Q: What does DFT (PBEsol) give for GaSc2AlN4 (Pmmm)?
A: The polycrystalline transverse sound velocity is 5.621 km/s and the elastic Debye temperature θD is 853.9 K.

Q: What does SevenNet-l3i5 (machine-learned potential) give for HfN4NbRu2 (P3m1)?
A: The ΔEf is -0.37 eV per atom.

Q: What does DFT (r2SCAN) give for Mn2Ta (I4/mmm) (remark: without LO-TO splitting)?
A: The highest optical phonon frequency at Γ is 316 cm⁻¹.

Q: What does PBEsol+DMFT give for ordered Sr0.5Ca0.5RuSi0.25Ge0.75 (I4mm)?
A: The largest paramagnetic-state d-shell local moment at long times is 0.061 Bohr magnetons, the largest instantaneous d-shell magnetic moment is 1.401 Bohr magnetons and the quasiparticle mass enhancement factor m*/mb is 1.076.